Within PBEsol ΔSCF on r2SCAN+rVV10 geometries, a surface Hf atom (bonded to 6 O, and to Cl of the adsorbate; 1.4 Å below the adsorbate-free surface's top heavy atom; one of 4 alike) beside intact adsorbed HfCl4 on pristine (-111) facet of m-HfO2 (adsorbed at a surface density of 0.76 × 10¹⁴ per cm²) (remark: its lab check passed, but had no case like this; partly dissociated, with a bond stretched by over 18%; less sure for a transition metal in a compound) is found to have a ΔEB(Hf 4f7/2) relative to the substrate line of 0.01 eV.